First-principles data

## InAs (F-43m) with Cl on 6.25% of the As sites (1.1×10²¹ cm⁻³), periodic array of neutral dopants, at the undoped r2SCAN+rVV10 lattice, site symmetry mm2, no spin-orbit coupling
TASK on r2SCAN geometries results
remark: not checked against measurements; the host is distorted throughout the cell
calculated occupied–unoccupied gap of the doped cell on the sampled k-grid: 1.000 eV

## titanium-doped 4H-SiC (P6_3mc) with [Ti_C] = 7.6×10²⁰ cm⁻³ (1.56% of that sublattice), neutral dopant in a periodic supercell, quasi-cubic site with 4 Si neighbors, undoped r2SCAN lattice parameters, Cs site symmetry, without SOC
r2SCAN meta-GGA results
remark: not checked against measurements; other states lie between the host-like edges
calculated occupied–unoccupied gap of the doped cell on the sampled k-grid: 0.803 eV

## 2H-phase WS2 (P63/mmc) with 4.17% Mn-for-W substitution (dopant concentration 7.7×10²⁰ cm⁻³), layered bulk, q = 0 dopants in a periodic supercell, cell fixed at the host r2SCAN+rVV10 lattice, dopant site mm2, spin-orbit coupling not included
LAK on r2SCAN+rVV10 geometries results
remark: not checked against measurements; another form is close in energy, and other methods may prefer it
calculated occupied–unoccupied gap of the doped cell on the sampled k-grid: 0.433 eV